Y<sub>2</sub>Pt<sub>2</sub>GeI [R-3m, rhombohedral], without spin polarization; HSE06+D3; theoretical density 9.04 g/cm³
CsAg5Te3 [P42/mnm]; r²SCAN+rVV10; net magnetic moment μ 0.00 μB per atom